According to ωB97M-V without VV10//ωB97X-D3(BJ), gaseous Ni(EtCp)2 (name: bis(ethylcyclopentadienyl)nickel) has a μ of 0.47 D.
At the ωB97X-D3(BJ) level, gaseous MoO2(CH3)Cl shows a dipole moment μ of 2.48 D.
At the ωB97M-V without VV10//ωB97X-D3(BJ) level, gaseous Hf(NCO)3 (name: tris(isocyanato)hafnium) shows a μ of 0.01 D.
According to rev-vdW-DF2, gaseous ZrC14H33NO4, the monomer of Zr2(dmap)2(OiPr)6 (from the crystal with space group P-1, 2 formula units per primitive cell, an ordered model of a disordered crystal) has a dipole moment μ of 1.99 D.
At the PBE0-D3(BJ) level, gaseous GaEt3(C2H4) shows an electric dipole moment of 1.29 D, a highest occupied molecular orbital (HOMO) energy of -6.60 eV, a calculated E_gap (HOMO-LUMO) of 5.88 eV, a zero-point vibrational correction of 648.7 kJ mol⁻¹, a S°(298 K) of 524 J/(mol K) and a harmonic ν̃ of the most intense IR band of 3025 cm^-1.
According to scalar-relativistic r²SCAN, an isolated pair of neutral Sr and Te atoms (lowest electronic state found, positive if the Te end is positive) has a net electric dipole at a pair distance of 1.3 Å of -0.89 D, a net electric dipole at a pair distance of 1.4 Å of -1.11 D, a net electric dipole at a pair distance of 1.5 Å of 0.18 D, a net electric dipole at a pair distance of 1.6 Å of 0.09 D, a net electric dipole at a pair distance of 1.8 Å of -2.00 D and a net electric dipole at a pair distance of 2 Å of -5.07 D.
According to scalar-relativistic r²SCAN, a single gas-phase pair of neutral Rb and Re atoms (lowest electronic state found, positive if the Re end is positive) has a net electric dipole at a pair distance of 1.4 Å of -0.59 D, a net electric dipole at a pair distance of 1.5 Å of -0.73 D, a net electric dipole at a pair distance of 1.6 Å of -1.05 D, a net electric dipole at a pair distance of 1.8 Å of -2.44 D, a net electric dipole at a pair distance of 2 Å of -4.61 D and a net electric dipole at a pair distance of 2.2 Å of -6.17 D.
At the ωB97X-D3(BJ) level, gaseous MoO(cyclo[NSiH2NHSiH2])F3 shows a dipole moment μ of 6.34 D.
According to PBE0-D3(BJ), gaseous [ZnMeEt]2 has an electric dipole moment of 0.11 D, a highest occupied molecular orbital (HOMO) energy of -6.89 eV, a calculated E_gap (HOMO-LUMO) of 6.39 eV, a zero-point vibrational correction of 525.8 kJ mol⁻¹, a S°(298 K) of 524 J/(mol K) and a harmonic ν̃ of the most intense IR band of 3025 cm^-1.
At the ωB97M-V without VV10//ωB97X-D3(BJ) level, gaseous InBr3(CO) (name: tribromo(carbonyl)indium) shows a μ of 2.30 D.
According to ωB97M-V without VV10//ωB97X-D3(BJ), gaseous Ru(dmbd)(CO) (name: carbonyl(2,3-dimethylbutadiene)ruthenium) has a μ of 3.61 D.
At the rev-vdW-DF2 level, gaseous Hf(C8H13O3)2(OiPr)2 (C8H13O3 has SMILES CC([O-])=CC(=O)OC(C)(C)C) (from the crystal with space group C2/c, 2 formula units per primitive cell) shows a dipole moment μ of 3.87 D, a harmonic frequency of the softest vibrational mode of 11 cm^-1 and a mean distance between bonded hafnium and oxygen atoms of 2.079 Å.
According to PBE0-D3(BJ), gaseous ZnMe(SiCl3) has an electric dipole moment of 2.73 D, a highest occupied molecular orbital (HOMO) energy of -7.55 eV, a calculated E_gap (HOMO-LUMO) of 6.16 eV, a zero-point vibrational correction of 108.8 kJ mol⁻¹, a S°(298 K) of 414 J/(mol K) and a harmonic ν̃ of the most intense IR band of 556 cm^-1.
At the scalar-relativistic r²SCAN level, a single gas-phase pair of neutral As and Sn atoms (lowest electronic state found, positive if the Sn end is positive) shows a net electric dipole at a pair distance of 0.3 Å of 0.38 D, a net electric dipole at a pair distance of 0.35 Å of -1.39 D, a net electric dipole at a pair distance of 0.4 Å of -1.02 D, a net electric dipole at a pair distance of 0.45 Å of -1.88 D, a net electric dipole at a pair distance of 0.5 Å of -1.40 D and a net electric dipole at a pair distance of 0.6 Å of 0.93 D.
At the scalar-relativistic r²SCAN level, a single gas-phase pair of neutral Re and Hg atoms (lowest electronic state found, positive if the Hg end is positive) shows a net electric dipole at a pair distance of 1 Å of -0.46 D, a net electric dipole at a pair distance of 1.1 Å of -0.81 D, a net electric dipole at a pair distance of 1.2 Å of -1.31 D, a net electric dipole at a pair distance of 1.3 Å of -1.69 D, a net electric dipole at a pair distance of 1.4 Å of -1.47 D and a net electric dipole at a pair distance of 1.5 Å of 0.17 D.
According to PBE0-D3(BJ), gaseous [La(iPr)3]2 has an electric dipole moment of 0.60 D, a highest occupied molecular orbital (HOMO) energy of -5.11 eV, a calculated E_gap (HOMO-LUMO) of 4.73 eV, a zero-point vibrational correction of 1435.1 kJ mol⁻¹, a S°(298 K) of 865 J/(mol K) and a harmonic ν̃ of the most intense IR band of 2986 cm^-1.
According to PBE0-D3(BJ), gaseous SbCl3(C2H4) has an electric dipole moment of 3.34 D, a highest occupied molecular orbital (HOMO) energy of -8.14 eV, a calculated E_gap (HOMO-LUMO) of 6.25 eV, a zero-point vibrational correction of 146.4 kJ mol⁻¹, a S°(298 K) of 444 J/(mol K) and a harmonic ν̃ of the most intense IR band of 352 cm^-1.
According to scalar-relativistic r²SCAN, a single gas-phase pair of neutral He and Co atoms (lowest electronic state found, positive if the Co end is positive) has a net electric dipole at a pair distance of 2 Å of -1.40 D, a net electric dipole at a pair distance of 2.2 Å of -1.07 D, a net electric dipole at a pair distance of 2.4 Å of -0.80 D, a net electric dipole at a pair distance of 2.6 Å of -0.58 D and a net electric dipole at a pair distance of 2.8 Å of -0.41 D.
At the PBE0-D3(BJ) level, gaseous SnCl4(NCMe) (NCMe: acetonitrile) shows an electric dipole moment of 8.36 D, a highest occupied molecular orbital (HOMO) energy of -8.67 eV, a calculated E_gap (HOMO-LUMO) of 6.15 eV, a zero-point vibrational correction of 135.3 kJ mol⁻¹, a S°(298 K) of 477 J/(mol K) and a harmonic ν̃ of the most intense IR band of 393 cm^-1.
At the scalar-relativistic r²SCAN level, a single gas-phase pair of neutral O and Ga atoms (lowest electronic state found, positive if the Ga end is positive) shows a net electric dipole at a pair distance of 0.9 Å of -1.28 D, a net electric dipole at a pair distance of 1 Å of 0.02 D, a net electric dipole at a pair distance of 1.1 Å of 1.02 D, a net electric dipole at a pair distance of 1.2 Å of 1.80 D, a net electric dipole at a pair distance of 1.3 Å of 2.38 D and a net electric dipole at a pair distance of 1.4 Å of 2.84 D.
At the ωB97X-D3(BJ) level, gaseous Hf(CH2)(CH3)Cp2 shows a dipole moment μ of 1.75 D.
At the PBE0-D3(BJ) level, gaseous HfCl3 shows an electric dipole moment of 0.00 D, a highest occupied molecular orbital (HOMO) energy of -6.13 eV, a calculated E_gap (HOMO-LUMO) of 3.63 eV, a zero-point vibrational correction of 8.3 kJ mol⁻¹, a S°(298 K) of 347 J/(mol K) and a harmonic ν̃ of the most intense IR band of 393 cm^-1.
At the ωB97X-D3(BJ) level, gaseous In(C2H5)F2 shows a dipole moment μ of 4.89 D.
At the PBE0-D3(BJ) level, gaseous Zr(NMe2)3(O2CH) shows an electric dipole moment of 0.72 D, a highest occupied molecular orbital (HOMO) energy of -6.07 eV, a calculated E_gap (HOMO-LUMO) of 5.65 eV, a zero-point vibrational correction of 702.9 kJ mol⁻¹, a S°(298 K) of 599 J/(mol K) and a harmonic ν̃ of the most intense IR band of 2973 cm^-1.